formula; symmetry; system; functional; remark; result
Pt2IrLa3; C2/m; point defect Pd(Pt) (site 2 of 2), 1/12 substitution; PBEsol; -; density of states within about 0.4 eV of the Fermi energy 0.592 states/eV per atom
Fe4ZnMnO8; F-43m; point defect F(i) (q = 0), 28-atom simulation cell; optPBE-vdW; -; "density of states within about 0.4 eV of the Fermi energy 0.638 states/eV per atom; spin polarisation near the Fermi level -79.61 %; net spin magnetisation per cell 17 μ_B; maximum local spin moment 4.017 μ_B"
MoHf2Ti2C5; R-3m; point defect V(Hf) (q = 0), 40-atom simulation cell; HSE06; -; density of states within about 0.4 eV of the Fermi energy 0.218 states/eV per atom
WP2; Cmc21; point defect Pb(W), 1/12 substitution; r2SCAN+SOC; -; density of states within about 0.4 eV of the Fermi energy 0.259 states/eV per atom
ordered Hf0.2Zr0.6Ti0.2N; I4mm; point defect O(N) (next to 1 Hf, 1 Ti and 4 Zr), 20% O-doped; LDA; -; density of states within about 0.4 eV of the Fermi energy 0.375 states/eV per atom
BiSnAg2Te4; P2/m; point defect W(Bi), 1/4 substitution; r2SCAN+SOC; doubtful: a missing or small moment may come from starting with too little spin, or none; density of states within about 0.4 eV of the Fermi energy 0.327 states/eV per atom
MoTi2C2Si; P3m1; point defect V(Si) (q = 0) (12-fold site), 48-atom simulation cell; r2SCAN; -; density of states within about 0.4 eV of the Fermi energy 0.421 states/eV per atom
Sn2S3Te; P3m1; Br substituting for S (site 3 of 6), 1 in 18; mBEEF; -; density of states within about 0.4 eV of the Fermi energy 0.296 states/eV per atom